Computed values

With r2SCAN+D3(BJ)-ATM, we obtain for Zr4Au4AlGa3 in P-43m an extraordinary minus ordinary refractive index of 0.000.
Calculations on Al4SbP3 in P-43m with r2SCAN yield an extraordinary minus ordinary refractive index of 0.000.
With PBEsol, we obtain for Sc2CdS4 thiospinel an extraordinary minus ordinary refractive index of 0.000.
Calculations on In6AlGaPtO8 in F-43m with PBEsol yield an extraordinary minus ordinary refractive index of 0.000.
With r2SCAN, we obtain for Al4Sb3P in P-43m an extraordinary minus ordinary refractive index of 0.000.
With GAM, we obtain for MgTiIrGa in F-43m an extraordinary minus ordinary refractive index of 0.000.
With LDA, we obtain for MgCuP in F-43m an extraordinary minus ordinary refractive index of 0.000.
With PBEsol, we obtain for pyrite-type ZnSe2 in Pa-3 an extraordinary minus ordinary refractive index of 0.000.